Relaxed structures from a DFT study of interstitial Au at the 1/2⟨110⟩ edge dislocation in Au (Fm-3m)

They can include metastable forms and reference structures, such as a clean host or a free molecule. Learned potentials proposed many of the starting structures, and made any amorphous part.

The defect in the dipole's cell (Au745), relaxed in PBEsol with the first 504 atoms held:
745
Lattice="45.2454 0 0 0.075 28.1256 2.5003 0 0 10.0012" pbc="T T T"
Au 8.725 1.284 0.74
Au 23.876 1.319 0.722
Au 11.742 1.388 0.701
Au 14.77 1.437 0.68
Au 17.816 1.442 0.676
Au 20.855 1.407 0.688
Au 36.059 7.801 0.727
Au 38.954 7.782 0.73
Au 41.85 7.791 0.73
Au 44.748 7.834 0.726
Au 2.397 7.917 0.72
Au 30.279 7.947 0.721
Au 33.164 7.853 0.723
Au 5.265 8.04 0.729
Au 27.429 8.082 0.746
Au 32.926 0.916 0.844
Au 29.917 1.037 0.81
Au 26.898 1.184 0.766
Au 8.085 8.195 0.786
Au 24.631 8.24 0.828
Au 10.857 8.327 0.906
Au 21.872 8.342 0.965
Au 19.122 8.338 1.106
Au 13.607 8.359 1.054
Au 16.362 8.323 1.15
Au 13.216 3.692 1.431
Au 16.287 3.703 1.404
Au 19.368 3.695 1.414
Au 7.133 3.493 1.539
Au 25.469 3.533 1.517
Au 10.166 3.622 1.484
Au 22.427 3.647 1.46
Au 34.482 3.171 1.627
Au 31.498 3.261 1.604
Au 28.494 3.389 1.567
Au 40.397 10.148 1.553
Au 0.866 10.234 1.57
Au 34.683 10.187 1.561
Au 37.539 10.153 1.553
Au 43.256 10.17 1.56
Au 3.706 10.35 1.588
Au 31.834 10.263 1.575
Au 29.002 10.393 1.602
Au 6.524 10.511 1.628
Au 26.188 10.561 1.65
Au 31.97 17.425 1.588
Au 9.333 10.673 1.691
Au 23.378 10.706 1.72
Au 29.161 17.584 1.653
Au 26.344 17.747 1.695
Au 9.23 17.838 1.727
Au 12.082 17.915 1.736
Au 14.941 17.947 1.742
Au 17.8 17.95 1.741
Au 20.657 17.926 1.733
Au 23.508 17.863 1.718
Au 12.148 10.764 1.77
Au 14.959 10.774 1.836
Au 17.758 10.766 1.849
Au 20.563 10.766 1.799
Au 14.734 5.961 2.128
Au 17.836 5.956 2.11
Au 11.62 5.932 2.216
Au 20.948 5.943 2.174
Au 27.104 5.74 2.337
Au 8.536 5.837 2.303
Au 24.056 5.868 2.272
Au 38.944 5.437 2.425
Au 33.065 5.519 2.405
Au 36.009 5.46 2.419
Au 44.818 5.5 2.414
Au 2.53 5.586 2.391
Au 30.101 5.614 2.378
Au 5.511 5.705 2.356
Au 36.143 12.547 2.391
Au 33.307 12.6 2.413
Au 30.476 12.711 2.441
Au 22.379 27.209 2.439
Au 13.37 27.258 2.431
Au 16.373 27.289 2.425
Au 19.377 27.273 2.427
Au 5.064 12.825 2.466
Au 27.656 12.873 2.475
Au 7.881 12.995 2.504
Au 24.837 13.035 2.514
Au 10.707 13.117 2.546
Au 30.725 19.9 2.486
Au 28.402 26.956 2.511
Au 25.385 27.099 2.469
Au 10.372 27.181 2.451
Au 22.01 13.134 2.558
Au 13.537 13.169 2.586
Au 16.361 13.175 2.608
Au 19.182 13.169 2.596
Au 27.915 20.058 2.553
Au 10.581 20.245 2.574
Au 25.055 20.183 2.568
Au 13.479 20.298 2.568
Au 16.376 20.317 2.565
Au 19.271 20.307 2.564
Au 22.166 20.265 2.566
Au 31.423 26.814 2.557
Au 10.233 1.343 3.22
Au 25.387 1.255 3.243
Au 13.253 1.419 3.188
Au 16.292 1.444 3.176
Au 19.338 1.43 3.18
Au 22.366 1.37 3.203
Au 34.611 7.822 3.225
Au 37.507 7.788 3.229
Au 40.402 7.783 3.231
Au 43.299 7.808 3.229
Au 0.952 7.87 3.223
Au 31.719 7.895 3.221
Au 3.836 7.973 3.221
Au 28.848 8.009 3.228
Au 6.682 8.115 3.25
Au 31.423 0.972 3.329
Au 28.408 1.109 3.289
Au 7.216 1.216 3.263
Au 26.023 8.162 3.279
Au 9.475 8.27 3.34
Au 31.921 15.035 3.265
Au 29.1 15.185 3.305
Au 26.282 15.355 3.34
Au 23.248 8.304 3.393
Au 9.273 15.454 3.371
Au 12.109 15.536 3.394
Au 20.619 15.545 3.396
Au 23.454 15.48 3.37
Au 14.947 15.566 3.411
Au 17.783 15.567 3.412
Au 26.699 22.46 3.42
Au 11.973 22.612 3.381
Au 20.78 22.63 3.375
Au 23.728 22.563 3.391
Au 14.911 22.654 3.371
Au 17.844 22.66 3.369
Au 12.233 8.358 3.48
Au 20.498 8.352 3.541
Au 29.707 22.328 3.465
Au 14.983 8.34 3.616
Au 17.743 8.322 3.647
Au 14.748 3.701 3.913
Au 17.829 3.701 3.905
Au 20.9 3.68 3.934
Au 26.984 3.461 4.044
Au 8.648 3.562 4.013
Au 23.95 3.597 3.988
Au 11.689 3.666 3.956
Au 32.992 3.211 4.118
Au 29.999 3.321 4.088
Au 5.622 3.421 4.063
Au 38.968 10.148 4.053
Au 33.257 10.219 4.068
Au 36.11 10.166 4.057
Au 41.827 10.155 4.056
Au 44.685 10.196 4.064
Au 2.288 10.285 4.078
Au 30.415 10.321 4.086
Au 5.117 10.426 4.105
Au 27.593 10.475 4.123
Au 30.565 17.499 4.123
Au 7.929 10.596 4.157
Au 24.784 10.642 4.183
Au 10.74 10.73 4.23
Au 27.755 17.67 4.177
Au 24.928 17.812 4.209
Au 10.655 17.883 4.233
Au 13.511 17.936 4.24
Au 19.228 17.942 4.238
Au 22.084 17.901 4.227
Au 16.371 17.952 4.243
Au 28.315 24.678 4.233
Au 25.305 24.813 4.193
Au 10.434 24.886 4.177
Au 22.317 24.912 4.167
Au 13.409 24.956 4.161
Au 16.376 24.985 4.156
Au 19.343 24.97 4.157
Au 21.971 10.748 4.261
Au 13.555 10.776 4.307
Au 19.159 10.769 4.331
Au 31.345 24.536 4.287
Au 16.359 10.767 4.351
Au 16.286 5.958 4.608
Au 19.389 5.955 4.633
Au 22.508 5.913 4.725
Au 13.179 5.955 4.667
Au 7.017 5.772 4.833
Au 25.588 5.808 4.809
Au 10.07 5.893 4.764
Au 37.477 5.444 4.924
Au 40.41 5.44 4.926
Au 1.049 5.539 4.904
Au 34.539 5.485 4.914
Au 4.016 5.642 4.875
Au 31.586 5.562 4.893
Au 28.608 5.674 4.86
Au 31.89 12.647 4.927
Au 34.725 12.567 4.901
Au 11.871 27.226 4.939
Au 20.878 27.247 4.931
Au 14.871 27.28 4.927
Au 17.875 27.287 4.926
Au 29.065 12.788 4.957
Au 6.472 12.912 4.985
Au 26.247 12.959 4.994
Au 9.293 13.065 5.025
Au 23.424 13.094 5.036
Au 29.327 19.981 5.028
Au 29.913 26.883 5.034
Au 26.892 27.03 4.989
Au 8.871 27.126 4.967
Au 23.88 27.16 4.952
Au 12.122 13.151 5.067
Au 14.95 13.175 5.101
Au 17.771 13.173 5.106
Au 20.595 13.158 5.079
Au 26.49 20.126 5.065
Au 9.134 20.204 5.078
Au 23.612 20.23 5.068
Au 12.03 20.277 5.071
Au 14.928 20.312 5.066
Au 17.823 20.316 5.064
Au 20.719 20.291 5.065
Au 8.725 1.284 5.741
Au 23.876 1.319 5.722
Au 11.742 1.388 5.702
Au 14.77 1.437 5.68
Au 17.816 1.442 5.676
Au 20.855 1.407 5.689
Au 36.059 7.801 5.728
Au 38.954 7.782 5.73
Au 41.85 7.791 5.731
Au 44.748 7.834 5.727
Au 2.397 7.917 5.721
Au 30.279 7.947 5.722
Au 33.164 7.853 5.723
Au 5.265 8.04 5.729
Au 27.429 8.082 5.746
Au 33.335 14.985 5.743
Au 32.926 0.916 5.845
Au 29.917 1.037 5.81
Au 26.898 1.184 5.767
Au 8.085 8.195 5.787
Au 24.631 8.24 5.829
Au 30.51 15.104 5.785
Au 27.692 15.272 5.823
Au 10.857 8.327 5.907
Au 7.859 15.39 5.858
Au 24.869 15.425 5.856
Au 10.69 15.503 5.884
Au 22.037 15.52 5.884
Au 13.528 15.556 5.904
Au 16.365 15.569 5.914
Au 19.2 15.56 5.907
Au 28.197 22.396 5.94
Au 25.21 22.516 5.904
Au 10.499 22.578 5.89
Au 13.443 22.638 5.875
Au 19.311 22.649 5.871
Au 22.252 22.601 5.881
Au 16.378 22.661 5.87
Au 21.872 8.342 5.966
Au 31.232 22.263 5.999
Au 19.122 8.338 6.106
Au 13.607 8.359 6.054
Au 16.362 8.323 6.15
Au 13.216 3.692 6.431
Au 16.287 3.703 6.404
Au 19.368 3.695 6.415
Au 7.133 3.493 6.54
Au 25.469 3.533 6.517
Au 10.166 3.622 6.485
Au 22.427 3.648 6.46
Au 34.482 3.171 6.628
Au 31.498 3.261 6.605
Au 28.494 3.389 6.568
Au 40.397 10.148 6.554
Au 0.866 10.234 6.57
Au 34.683 10.187 6.562
Au 37.539 10.153 6.554
Au 43.256 10.17 6.56
Au 3.706 10.35 6.589
Au 31.834 10.263 6.576
Au 29.002 10.393 6.602
Au 6.524 10.511 6.628
Au 26.188 10.561 6.65
Au 31.97 17.425 6.588
Au 9.333 10.673 6.692
Au 23.378 10.706 6.721
Au 29.161 17.584 6.653
Au 26.344 17.747 6.696
Au 9.23 17.838 6.727
Au 12.082 17.915 6.737
Au 14.941 17.947 6.742
Au 17.8 17.95 6.742
Au 20.657 17.926 6.733
Au 23.508 17.863 6.719
Au 26.807 24.749 6.711
Au 8.942 24.836 6.69
Au 11.923 24.926 6.667
Au 20.829 24.947 6.661
Au 23.809 24.867 6.678
Au 14.893 24.976 6.658
Au 17.859 24.983 6.656
Au 12.148 10.764 6.77
Au 14.959 10.774 6.837
Au 17.758 10.766 6.85
Au 20.563 10.766 6.8
Au 29.828 24.605 6.759
Au 14.734 5.961 7.129
Au 17.836 5.956 7.11
Au 11.62 5.933 7.217
Au 20.948 5.943 7.175
Au 27.104 5.74 7.338
Au 8.536 5.837 7.304
Au 24.056 5.868 7.272
Au 38.944 5.437 7.426
Au 33.065 5.519 7.405
Au 36.009 5.46 7.42
Au 44.818 5.5 7.414
Au 2.53 5.586 7.392
Au 30.101 5.614 7.378
Au 5.511 5.705 7.356
Au 36.143 12.547 7.391
Au 33.307 12.6 7.414
Au 30.476 12.711 7.442
Au 22.379 27.209 7.44
Au 13.37 27.258 7.432
Au 16.373 27.289 7.426
Au 19.377 27.273 7.427
Au 5.064 12.825 7.467
Au 27.656 12.873 7.475
Au 7.881 12.995 7.505
Au 24.837 13.035 7.515
Au 10.707 13.117 7.547
Au 30.725 19.9 7.486
Au 28.402 26.956 7.511
Au 25.385 27.099 7.47
Au 10.372 27.181 7.452
Au 22.01 13.134 7.559
Au 13.537 13.169 7.587
Au 16.361 13.175 7.608
Au 19.182 13.169 7.597
Au 27.915 20.058 7.553
Au 10.581 20.245 7.575
Au 25.055 20.183 7.569
Au 13.479 20.298 7.568
Au 16.376 20.317 7.565
Au 19.271 20.307 7.565
Au 22.166 20.265 7.567
Au 31.423 26.814 7.557
Au 10.233 1.343 8.22
Au 25.387 1.255 8.244
Au 13.253 1.419 8.188
Au 16.292 1.444 8.177
Au 19.338 1.43 8.18
Au 22.366 1.37 8.203
Au 34.611 7.822 8.226
Au 37.507 7.788 8.23
Au 40.402 7.783 8.231
Au 43.299 7.808 8.229
Au 0.952 7.87 8.224
Au 31.719 7.895 8.221
Au 3.836 7.973 8.222
Au 28.848 8.009 8.229
Au 31.423 0.972 8.329
Au 28.408 1.109 8.289
Au 7.216 1.216 8.263
Au 6.682 8.115 8.25
Au 26.023 8.162 8.279
Au 9.475 8.27 8.34
Au 31.921 15.035 8.265
Au 29.1 15.185 8.305
Au 26.282 15.355 8.34
Au 23.248 8.304 8.393
Au 9.273 15.454 8.372
Au 12.109 15.536 8.395
Au 20.619 15.545 8.397
Au 23.454 15.48 8.37
Au 14.947 15.566 8.411
Au 17.783 15.567 8.413
Au 26.699 22.46 8.421
Au 11.973 22.612 8.381
Au 20.78 22.63 8.375
Au 23.728 22.563 8.391
Au 14.911 22.654 8.372
Au 17.844 22.66 8.37
Au 12.233 8.358 8.481
Au 20.498 8.352 8.541
Au 29.707 22.328 8.466
Au 14.983 8.34 8.616
Au 17.743 8.322 8.647
Au 14.749 3.701 8.913
Au 17.829 3.701 8.905
Au 20.9 3.68 8.934
Au 26.984 3.461 9.044
Au 8.648 3.562 9.013
Au 23.95 3.597 8.989
Au 11.689 3.666 8.957
Au 32.992 3.211 9.118
Au 29.999 3.321 9.088
Au 5.622 3.421 9.064
Au 38.968 10.148 9.053
Au 33.257 10.219 9.068
Au 36.11 10.166 9.057
Au 41.827 10.155 9.056
Au 44.685 10.196 9.065
Au 2.288 10.285 9.078
Au 30.415 10.321 9.087
Au 5.117 10.426 9.106
Au 27.593 10.475 9.123
Au 30.565 17.499 9.123
Au 7.928 10.596 9.157
Au 24.784 10.642 9.183
Au 10.74 10.73 9.23
Au 27.755 17.67 9.177
Au 24.928 17.812 9.209
Au 10.655 17.883 9.233
Au 13.511 17.936 9.24
Au 19.228 17.942 9.238
Au 22.084 17.901 9.227
Au 16.371 17.952 9.243
Au 28.315 24.678 9.234
Au 25.305 24.813 9.193
Au 10.434 24.886 9.177
Au 22.317 24.912 9.168
Au 13.409 24.956 9.161
Au 16.376 24.985 9.156
Au 19.343 24.97 9.158
Au 21.971 10.748 9.261
Au 13.555 10.776 9.308
Au 19.159 10.769 9.332
Au 31.345 24.536 9.287
Au 16.359 10.767 9.352
Au 16.286 5.958 9.609
Au 19.389 5.955 9.633
Au 22.508 5.913 9.726
Au 13.179 5.955 9.667
Au 7.017 5.772 9.833
Au 25.588 5.808 9.81
Au 10.07 5.893 9.765
Au 37.477 5.444 9.924
Au 40.41 5.44 9.926
Au 1.049 5.539 9.905
Au 34.539 5.485 9.914
Au 4.016 5.642 9.875
Au 31.586 5.562 9.893
Au 28.608 5.674 9.86
Au 31.89 12.647 9.928
Au 34.725 12.567 9.902
Au 11.871 27.226 9.94
Au 20.878 27.247 9.932
Au 14.871 27.28 9.928
Au 17.875 27.287 9.926
Au 29.065 12.788 9.958
Au 6.472 12.912 9.985
Au 26.247 12.959 9.995
Au 9.293 13.065 10.026
Au 23.424 13.094 10.037
Au 29.327 19.981 10.028
Au 29.913 26.883 10.034
Au 26.892 27.03 9.989
Au 8.871 27.126 9.967
Au 23.88 27.16 9.953
Au 12.122 13.151 10.068
Au 14.95 13.175 10.101
Au 17.771 13.173 10.107
Au 20.595 13.158 10.08
Au 26.49 20.126 10.065
Au 9.134 20.204 10.079
Au 23.612 20.23 10.069
Au 12.03 20.277 10.071
Au 14.928 20.312 10.066
Au 17.823 20.316 10.065
Au 20.719 20.291 10.066
Au 33.335 14.985 10.744
Au 30.51 15.104 10.786
Au 27.692 15.272 10.824
Au 7.859 15.39 10.859
Au 24.869 15.425 10.856
Au 10.69 15.503 10.884
Au 22.037 15.52 10.884
Au 13.528 15.556 10.905
Au 16.365 15.569 10.915
Au 19.2 15.56 10.907
Au 28.197 22.396 10.941
Au 25.21 22.516 10.904
Au 10.499 22.578 10.89
Au 13.443 22.638 10.875
Au 19.311 22.649 10.872
Au 22.252 22.601 10.882
Au 16.378 22.661 10.87
Au 31.232 22.263 10.999
Au 26.807 24.749 11.712
Au 8.942 24.836 11.691
Au 11.923 24.926 11.668
Au 20.829 24.947 11.661
Au 23.809 24.867 11.679
Au 14.893 24.976 11.658
Au 17.859 24.983 11.656
Au 29.828 24.605 11.759
Au 38.962 0.796 0.826
Au 41.927 0.821 0.805
Au 44.907 0.888 0.795
Au 2.676 1.021 0.783
Au 5.704 1.156 0.773
Au 35.912 0.874 0.868
Au 37.471 3.122 1.623
Au 40.427 3.117 1.619
Au 1.106 3.237 1.591
Au 43.38 3.154 1.61
Au 4.11 3.359 1.572
Au 34.778 17.321 1.55
Au 43.191 17.335 1.556
Au 0.762 17.394 1.593
Au 3.578 17.527 1.644
Au 6.398 17.69 1.691
Au 36.221 19.722 2.336
Au 38.953 19.664 2.309
Au 41.741 19.782 2.275
Au 41.877 5.453 2.421
Au 38.982 12.519 2.387
Au 41.82 12.529 2.396
Au 44.657 12.573 2.413
Au 2.243 12.669 2.435
Au 2.071 19.838 2.423
Au 33.48 19.758 2.414
Au 44.493 19.764 2.355
Au 4.882 19.992 2.506
Au 40.557 26.595 2.516
Au 43.52 26.671 2.487
Au 1.329 26.81 2.493
Au 4.355 26.949 2.492
Au 7.373 27.075 2.48
Au 7.717 20.135 2.559
Au 34.424 26.729 2.603
Au 37.411 26.727 2.627
Au 0.486 22.164 3.082
Au 34.747 14.942 3.231
Au 37.576 14.902 3.215
Au 40.399 14.902 3.216
Au 43.223 14.928 3.237
Au 37.447 0.824 3.34
Au 40.432 0.818 3.327
Au 43.416 0.844 3.305
Au 1.163 0.949 3.283
Au 4.188 1.089 3.279
Au 0.808 14.996 3.268
Au 3.629 15.132 3.306
Au 6.448 15.303 3.342
Au 3.287 22.289 3.329
Au 34.417 0.893 3.364
Au 6.147 22.423 3.377
Au 9.047 22.533 3.393
Au 32.752 22.204 3.566
Au 35.81 22.146 3.692
Au 42.029 22.119 3.877
Au 36.179 17.296 4.031
Au 38.99 17.288 4.017
Au 41.78 17.303 4.026
Au 35.978 3.145 4.124
Au 38.944 3.12 4.124
Au 41.903 3.129 4.119
Au 44.863 3.191 4.101
Au 2.603 3.294 4.081
Au 44.605 17.328 4.062
Au 2.177 17.443 4.119
Au 33.371 17.362 4.068
Au 38.706 22.104 4.121
Au 4.99 17.607 4.17
Au 7.816 17.765 4.212
Au 43.606 24.434 4.17
Au 1.462 24.534 4.196
Au 4.479 24.68 4.203
Au 7.461 24.793 4.196
Au 40.45 24.355 4.3
Au 34.358 24.452 4.372
Au 37.346 24.451 4.44
Au 37.585 19.674 4.827
Au 43.118 19.668 4.803
Au 40.366 19.774 4.765
Au 43.345 5.473 4.917
Au 37.562 12.523 4.888
Au 40.4 12.519 4.89
Au 43.239 12.542 4.902
Au 0.83 12.611 4.924
Au 34.85 19.732 4.871
Au 0.684 19.752 4.874
Au 3.655 12.738 4.951
Au 32.104 19.819 4.951
Au 3.476 19.915 4.975
Au 6.295 20.065 5.036
Au 42.006 26.671 5
Au 45.046 26.726 4.987
Au 2.841 26.878 4.991
Au 5.865 27.016 4.989
Au 39.001 26.649 5.063
Au 35.917 26.724 5.127
Au 32.919 26.767 5.086
Au 44.379 22.079 5.346
Au 36.163 14.917 5.721
Au 38.986 14.899 5.713
Au 41.81 14.903 5.724
Au 38.921 0.833 5.845
Au 41.934 0.815 5.823
Au 44.912 0.892 5.79
Au 2.67 1.015 5.78
Au 5.703 1.157 5.775
Au 44.641 14.945 5.753
Au 2.219 15.056 5.79
Au 5.037 15.219 5.825
Au 1.856 22.217 5.791
Au 35.932 0.852 5.85
Au 4.702 22.361 5.859
Au 7.582 22.483 5.892
Au 34.294 22.169 6.125
Au 37.294 22.114 6.437
Au 40.446 22.117 6.379
Au 34.776 17.32 6.549
Au 37.585 17.291 6.524
Au 40.377 17.29 6.513
Au 43.197 17.285 6.543
Au 37.455 3.134 6.628
Au 40.427 3.115 6.623
Au 1.107 3.238 6.592
Au 43.383 3.156 6.609
Au 4.108 3.358 6.572
Au 0.767 17.378 6.597
Au 3.578 17.53 6.647
Au 6.397 17.691 6.694
Au 45.144 24.44 6.674
Au 41.983 24.466 6.717
Au 2.977 24.618 6.697
Au 5.972 24.741 6.702
Au 32.849 24.485 6.829
Au 35.861 24.435 6.916
Au 38.941 24.393 6.884
Au 36.217 19.692 7.346
Au 41.718 19.653 7.285
Au 44.517 19.71 7.332
Au 38.977 19.757 7.28
Au 41.877 5.453 7.421
Au 38.981 12.518 7.388
Au 41.82 12.525 7.396
Au 44.658 12.569 7.415
Au 2.244 12.669 7.438
Au 2.06 19.847 7.439
Au 33.481 19.764 7.411
Au 4.88 19.994 7.508
Au 43.537 26.67 7.5
Au 1.311 26.797 7.475
Au 4.356 26.952 7.495
Au 7.373 27.076 7.483
Au 7.717 20.136 7.562
Au 42.993 22.083 7.55
Au 34.425 26.73 7.61
Au 37.463 26.675 7.592
Au 40.478 26.688 7.566
Au 34.747 14.941 8.232
Au 37.576 14.907 8.216
Au 40.398 14.896 8.216
Au 43.228 14.916 8.24
Au 40.45 0.795 8.325
Au 43.423 0.847 8.302
Au 1.163 0.949 8.287
Au 4.187 1.089 8.278
Au 0.807 14.999 8.274
Au 3.626 15.139 8.308
Au 6.447 15.303 8.343
Au 0.397 22.156 8.258
Au 3.262 22.295 8.313
Au 34.422 0.884 8.353
Au 37.408 0.857 8.362
Au 6.135 22.424 8.381
Au 9.046 22.534 8.393
Au 32.747 22.205 8.551
Au 35.777 22.129 8.757
Au 38.931 22.127 8.854
Au 36.181 17.299 9.035
Au 38.981 17.294 9.012
Au 41.791 17.277 9.028
Au 38.951 3.112 9.124
Au 41.905 3.132 9.114
Au 35.967 3.158 9.132
Au 44.864 3.191 9.104
Au 2.604 3.294 9.082
Au 44.601 17.34 9.076
Au 33.37 17.36 9.068
Au 2.167 17.461 9.123
Au 4.986 17.61 9.17
Au 7.815 17.765 9.211
Au 43.6 24.353 9.172
Au 1.46 24.561 9.178
Au 4.478 24.677 9.201
Au 7.46 24.793 9.198
Au 37.396 24.404 9.393
Au 34.353 24.45 9.376
Au 40.403 24.49 9.374
Au 37.593 19.735 9.802
Au 40.329 19.675 9.796
Au 43.11 19.702 9.799
Au 41.627 22.114 9.754
Au 43.345 5.473 9.918
Au 37.562 12.523 9.888
Au 40.402 12.52 9.892
Au 43.239 12.544 9.907
Au 0.828 12.616 9.927
Au 34.848 19.714 9.879
Au 0.643 19.797 9.898
Au 3.655 12.741 9.951
Au 32.103 19.821 9.95
Au 3.466 19.917 9.97
Au 6.291 20.066 10.035
Au 42.058 26.616 10.034
Au 45.042 26.731 9.974
Au 2.84 26.88 9.992
Au 5.864 27.015 9.991
Au 35.936 26.699 10.105
Au 38.929 26.714 10.103
Au 32.92 26.767 10.087
Au 36.164 14.918 10.721
Au 38.989 14.897 10.712
Au 41.815 14.911 10.729
Au 1.842 22.23 10.723
Au 44.637 14.962 10.758
Au 2.217 15.063 10.788
Au 5.037 15.219 10.825
Au 44.152 22.113 10.788
Au 4.692 22.359 10.858
Au 7.581 22.483 10.888
Au 34.265 22.161 11.145
Au 37.324 22.132 11.252
Au 37.582 17.287 11.518
Au 40.394 17.289 11.518
Au 45.18 24.513 11.679
Au 2.974 24.607 11.698
Au 5.968 24.737 11.703
Au 42.12 24.197 11.754
Au 32.848 24.485 11.833
Au 40.117 22.118 11.875
Au 35.863 24.429 11.895
Au 38.827 24.483 11.914
